Formula	Symmetry	System	Method	Remark	Surface energy σ [J/m2]
monoclinic Ta2V2C3 (001)	C2/m, monoclinic	14.9 Å thin film	DFT-r2SCAN	-	2.41
monoclinic Sr2Zr3O8 (110)	C2/m, monoclinic	16.9 Å thin film	DFT-PBEsol	-	1.01
TaWMo2	P4/mmm	(110) surface, 9.0 Å film	DFT-PBEsol	-	3.20
Y8IrZn2	C2/m	(100) surface, 8.4 Å film	HSE12s	doubtful: it includes the strain energy of another functional's geometry	1.22
orthorhombic RhSn4 (110)	Ccce, orthorhombic	5.5 Å thin film	DFT-HSE06	doubtful: it includes the strain energy of another functional's geometry	0.57
hexagonal Sc2Co3Al (10-10)	P63/mmc, hexagonal	13.0 Å thin film	DFT-HSE06	doubtful: it includes the strain energy of another functional's geometry	-0.16
tetragonal Y5GeTe4 (001)	I4/m, tetragonal	9.0 Å thin film	r2SCAN+rVV10	-	0.64
trigonal Rb2LiCoCl6 (11-20)	P-3m1, trigonal	10.3 Å thin film	DFT-HSE06	-	0.18
Pb3S2Se	C2/c	(010) surface, 19.0 Å film	PET-MAD-S 1.6 (machine-learned potential)	-	0.40
orthorhombic Nb2Sn3 (001)	Cmce, orthorhombic	7.1 Å thin film	DFT-PBEsol	-	1.56
K2Li2HfSe4	C2/m	(010) surface, 4.0 Å film	PET-MAD-S 1.6 (machine-learned potential)	-	0.33
trigonal Pt2Ni3Sn4 (11-20)	P3m1, trigonal	8.3 Å thin film	PET-OMat-S (machine-learned potential)	-	1.00
tetragonal ZrTi2Fe3 (110)	P4/mmm, tetragonal	4.2 Å thin film	DFT-PBEsol	-	2.30
rhombohedral MgCu2Zn4 (0001)	R-3m, rhombohedral	6.2 Å thin film	DFT-HSE06	doubtful: it includes the strain energy of another functional's geometry	1.08
tetragonal SrLa4 (101)	I4/mmm, tetragonal	11.0 Å thin film	PET-OMat-S (machine-learned potential)	-	0.58
tetragonal BaCa4Zn (110)	P4/mmm, tetragonal	8.1 Å thin film	PET-OMAD-S (machine-learned potential)	-	0.40
orthorhombic Cs3AuGe4 (100)	Pmmn, orthorhombic	17.8 Å thin film	DFT-HSE06	-	0.26
Ir2Rh	I4/mmm	(101) surface, 10.5 Å film	SevenNet-0 (machine-learned potential)	-	2.33
orthorhombic Y3AsS2 (100)	Immm, orthorhombic	5.9 Å thin film	DFT-PBEsol	-	1.29
orthorhombic ordered In0.5Al0.5S (010)	Ima2, orthorhombic	4.5 Å thin film	HISS	doubtful: it includes the strain energy of another functional's geometry	0.50
Cd2ZnSe3	Imm2	(010) surface, 6.3 Å film	PET-OMAD-S (machine-learned potential)	-	0.38
tetragonal WRhPtNi (100)	I-4m2, tetragonal	7.6 Å thin film	DFT-HSE06	doubtful: it includes the strain energy of another functional's geometry	2.94
orthorhombic Ca2Ni (001)	Cmcm, orthorhombic	6.0 Å thin film	MACE-MPA-0 (machine-learned potential)	-	0.49
tetragonal Sc2Pd2Ag (100)	P4/mbm, tetragonal	11.0 Å thin film	SOGGA	doubtful: it includes the strain energy of another functional's geometry	1.62